Formula	System	Functional	Remark	Result
SiHCl3* → SiHCl2* + Cl* on Ni/Si-terminated NiSi(111) with 1.7 preadsorbed CH2CHCH2 per nm²	1.16 nm² cell	RPBE//rev-vdW-DF2	the saddle is mainly another motion than the bond's breaking; the reactant is unbound in this method, so this means little	activation barrier from the adsorbed reactant 0.63 eV
the reaction cyclo[CCHCHCHCHCH]* → CHCHCHCHCHC* on Al/Ru-terminated RuAl(110)	-	RPBE//rev-vdW-DF2	-	activation barrier from the adsorbed reactant 0.57 eV
dissociation of adsorbed SiH3Cl into adsorbed SiH3 and adsorbed Cl on the Si-terminated (011) surface of PtSi (b < a < c setting) precovered with 15.8 Si per nm²	1.58 nm² cell	r²SCAN+rVV10//rev-vdW-DF2	the same calculation in rev-vdW-DF2 missed its lab check on clean surfaces' barriers; the search may have missed a lower arrangement of the layer	activation barrier from the adsorbed reactant 0.45 eV; energy of the transition state relative to the gas-phase reactant 0.07 eV
the reaction MoO2Br2* → MoO2Br* + Br* on Si-terminated tetragonal MoSi2(112) precovered with 19.4 Mo per nm²	1.24 nm² cell	rev-vdW-DF2	this method missed its lab check on clean surfaces' barriers; the surface itself rearranges; an adsorbed state may be short-lived; it may split as it lands; the layer rearranges into a lower form than its reference; only an estimate, as no saddle converged	activation barrier from the adsorbed reactant 0.24 eV
Al(acac)I2(ads) → AlI2(ads) + acac(ads) on NiAl(100) with Al termination	acac: acetylacetonate	rev-vdW-DF2	this method missed its lab check; a lower path, on which other bonds change too, may exist; only an estimate, as no saddle converged	activation barrier from the adsorbed reactant 0.81 eV; energy of the transition state relative to the gas-phase reactant -2.93 eV
the reaction C2H5* → CH3* + CH2* on Al-terminated D023-ZrAl3(110)	-	rev-vdW-DF2	this method missed its lab check	activation barrier from the adsorbed reactant 1.77 eV
formation of cyclo[CH2CH2CH2CH2CHCH]* and H* from cyclo[CH2CH2CH2CH2CH2CH]* on the Pt(111) facet	-	rev-vdW-DF2	this method missed its lab check	activation barrier from the adsorbed reactant 0.76 eV
the reaction TaH(NH3)Cp2* → TaHCp2* + NH3* on N-terminated ε-TaN(10-11)	-	optB88-vdW//rev-vdW-DF2	the same calculation in rev-vdW-DF2 missed its lab check; an adsorbate's ring lies on the surface, and has nearly left its metal; the barrier may be far too high, as the path may not begin at the reactant's lowest pose	activation barrier from the adsorbed reactant 0.65 eV
scission of surface-bound CH3CH into surface-bound CH3 and CH on the Hf/N termination of HfN(100)	-	rev-vdW-DF2	this method missed its lab check	activation barrier from the adsorbed reactant 1.71 eV
the reaction HCOOH* → COOH* + H* on Ru(10-15) precovered with 1.8 acac per nm²	1.69 nm² cell, acac: acetylacetonate	rev-vdW-DF2	this method missed its lab check on clean surfaces' barriers; the saddle is mainly another motion than the bond's breaking	activation barrier from the adsorbed reactant 0.21 eV; reverse activation barrier from the separately adsorbed products 0.90 eV
step Al(C2H5)3I* → Al(C2H5)2I* + C2H5* on the (001) surface of η2-CuAl (b < c < a) with Al/Cu termination	-	r²SCAN+rVV10//rev-vdW-DF2	the same calculation in rev-vdW-DF2 missed its lab check	activation barrier from the adsorbed reactant 0.51 eV
reaction Zr(N(CH3)2)3(Cp)* → Zr(N(CH3)2)2(Cp)* + N(CH3)2* on Si-terminated ZrSi2(021) (axes c < a < b)	-	RPBE//rev-vdW-DF2	the reactant is unbound in this method, so this means little	activation barrier from the adsorbed reactant 0.51 eV
CHCCHCHCO(ads) → CHCHCCH(ads) + CO(ads) on Ir(100)	-	r²SCAN+rVV10//rev-vdW-DF2	the same calculation in rev-vdW-DF2 missed its lab check	activation barrier from the adsorbed reactant 0.30 eV
SiH3Cl* → SiH3* + Cl* step on Si-terminated t-WSi2(112) at a CO precoverage of 9.6 nm⁻²	1.24 nm² cell	r²SCAN+rVV10//rev-vdW-DF2	the same calculation in rev-vdW-DF2 missed its lab check on clean surfaces' barriers; the surface itself rearranges; the layer rearranges into a lower form than its reference; an adsorbed state may be short-lived; the layer has a lower arrangement that the search missed; counts from the reactant's rearranged layer; the top may be too high, as its layer is in a higher form than the reactant's; the search may have missed a lower arrangement of the layer; may include a further rebuilding of the surface; the layer is metastable	activation barrier from the adsorbed reactant 1.31 eV
F atom transfer from adsorbed SiF2I to the Si-terminated Mo5Si3(110) surface, leaving SiFI*	-	RPBE//rev-vdW-DF2	-	activation barrier from the adsorbed reactant 0.53 eV
the reaction SiH3CH3* → CH3* + SiH3* on Co/Si-terminated CoSi(100) precovered with 4.3 PF3 per nm²	1.17 nm² cell	r²SCAN+rVV10//rev-vdW-DF2	the same calculation in rev-vdW-DF2 missed its lab check on clean surfaces' barriers; the slab's lower magnetic state isn't used	activation barrier from the adsorbed reactant 1.31 eV; reverse activation barrier from the separately adsorbed products 1.44 eV; energy of the transition state relative to the gas-phase reactant 0.00 eV